Calculated properties

Crystal & Case & Functional & Remark & Result \\
\hline
fragmentation of Si(CH$_3$)$_3$(OC(CH$_3$)(CHC(CH$_3$)(O))) adsorbed on Ir(111) into the surface species Si(CH$_3$)$_3$ and 2,4-pentanedionate & acac: acetylacetonate & r2SCAN+rVV10//rev-vdW-DF2 & not checked against measurements & reaction energy (each species adsorbed separately) -0.04 eV \\
reaction Al(CH3CH(CH2)CH3)(dmap)* → Al(CH3CH(CH2)CH3)* + dmap* on Al/Ni-terminated NiAl(110) & dmap: 1-dimethylamino-2-propoxide & optB88-vdW//rev-vdW-DF2 & this method puts whole depositions too far uphill & reaction energy (each species adsorbed separately) 0.89 eV \\
SiBCN glass (H atomic fraction 8%, model stoichiometry Si$_{28}$B$_{24}$N$_{54}$C$_8$H$_{10}$) & reaction B-N + NH3 → B-NH2 + H-N of one molecule with one B-N bond, lowest found in a search over such bonds & r2SCAN on r2SCAN+rVV10 geometries & the same calculation in r2SCAN+rVV10 missed its lab check on reaction energies; the glass is a bond-switching model; this glass's gap and easiest reactions may be those of defects & reaction energy (from the free gas and the empty glass, negative if favourable) -1.96 eV \\
amorphous SiO$_2$ film surface with an areal OH density of 4.1/nm² & reaction C3H9OSi* + H* → C3H10OSi at a full inhibitor layer of (dimethylamino)trimethylsilane (bound by SiMe3(NMe2) + H* → SiC3H9* + C2H7N; 2.8 per nm²), 1.45 nm² cell & r2SCAN+rVV10 & this method missed its lab check on layers' densities and losses; one patch of a glass that a learned potential made; the slab has a lower form & reaction energy (to the adsorbed products) 1.48 eV; reaction energy (to the separated products) 2.16 eV; desorption energy of the gaseous product 0.68 eV \\
the reaction cyclo[C(C(CH)(CH3))CHCHC(CH3)CHCH]* → cyclo[C(C(C)(CH3))CHCHC(CH3)CHCH]* + H* on Ru(0001) & - & r2SCAN+rVV10//rev-vdW-DF2 & not checked against measurements & reaction energy (each species adsorbed separately) -0.27 eV \\
the reaction Pt(CH3)2(CO)2* + H* → Pt(CH3)(CO)2* + CH4* on Si-terminated PtSi(011) (axes b < a < c) & - & optB88-vdW//rev-vdW-DF2 & this method puts whole depositions too far uphill & reaction energy (each species adsorbed separately) -0.34 eV \\
hydroxylated (-111) surface of monoclinic ZrO$_2$, with 4.5 bridging OH groups per nm² & reaction MoCl5 → MoCl4* + Cl* at a full inhibitor layer of butanethiol (bound by BuSH + OH* → C4H9S* + H2O; 3.0 per nm²), less one molecule per cell,, 1.33 nm² cell & rev-vdW-DF2//r2SCAN+rVV10 & not checked against measurements & reaction energy (from the separated reactants to the adsorbed products) -1.85 eV \\
clean Si(001)-2x1 with its in-plane lattice constant changed by −1.5% & reaction As (second layer) + Si (top layer) → As (top layer) + Si (second layer) (direct exchange between the top two layers; the two bonded atoms swap places directly, with no adatom or vacancy to help), 2.29 nm² cell & r2SCAN+rVV10 & not checked against measurements & reaction energy -1.05 eV \\
*CH$_3$CHO → *CH$_3$CO + *H on the Al/Co-terminated CoAl(110) facet & - & optB88-vdW//rev-vdW-DF2 & not checked against measurements & reaction energy (each species adsorbed separately) -0.59 eV \\
the reaction SiCl2N(C(CH3)(NCH3))(CH3)* → Me-amd* + SiCl2* on Ru/Si-terminated CsCl-type RuSi(110) & Me-amd: N,N'-dimethylacetamidinate & RPBE//rev-vdW-DF2 & not checked against measurements & reaction energy (each species adsorbed separately) 0.08 eV \\
Al(CH$_3$)$_3$* → Al(CH$_3$)$_2$* + CH$_3$* on the Al/Sc-terminated Al$_3$Sc(111) surface with 16.4 preadsorbed Al atoms/nm² & 1.16 nm² cell & r2SCAN+rVV10//rev-vdW-DF2 & this method puts whole depositions too far uphill; the surface itself rearranges; an adsorbed state may be short-lived; the layer rearranges into a lower form than its reference & reaction energy (each species adsorbed separately) -0.05 eV \\
splitting of surface-bound HCHO into surface-bound CH$_2$ and one oxygen adatom on the (001) face of beta-Mo$_2$N terminated by molybdenum and nitrogen & - & rev-vdW-DF2 & not checked against measurements & reaction energy (each species adsorbed separately) -0.47 eV \\
w-CoO(0001) with a bridging OH density of 5.7 × 10¹⁴ cm⁻² (Co native oxide model) & reaction [C4H9S]* + MoCl5 → Cl* + [C4H9S]MoCl4 at a full inhibitor layer of butanethiol (bound by BuSH + OH* → C4H9S* + H2O; 5.7 per nm²), 1.40 nm² cell & HSE06-D3(BJ)//r2SCAN+rVV10 & not checked against measurements; in the adsorbed product the ligand only bridges to the surface; its electronic state is in doubt; other bonds change too & reaction energy (from the separated reactants to the adsorbed products) 1.01 eV \\
the reaction cyclo[CH(SiI3)CHCHCHCH]* → cyclo[CH(SiI2)CHCHCHCH]* + I* on Si-terminated NiSi2(111) & - & RPBE//rev-vdW-DF2 & not checked against measurements & reaction energy (each species adsorbed separately) -0.76 eV \\
MoOCl$_4$* → MoOCl$_3$* + Cl* on Mo(110) precovered with 5.3 Cl/nm² & 1.12 nm² cell & optB88-vdW//rev-vdW-DF2 & this method puts whole depositions too far uphill; the layer rearranges into a higher form than its reference, and a lower one may exist; it may split as it lands & reaction energy (each species adsorbed separately) -0.54 eV \\
amorphous HfO$_2$ film surface with an areal OH density of 6.7/nm² & reaction [CH3S]* + Hf(NMe2)4 → NMe2* + [CH3S]Hf(NMe2)3 (Hf(NMe2)4 = tetrakis(dimethylamido)hafnium) at a full inhibitor layer of methanethiol (bound by MeSH + OH* → CH3S* + H2O; 3.3 per nm²), 1.19 nm² cell & HSE06-D3(BJ)//r2SCAN+rVV10 & not checked against measurements; one patch of a glass that a learned potential made; the separated products may be too high & reaction energy (from the separated reactants to the separated products) -0.03 eV \\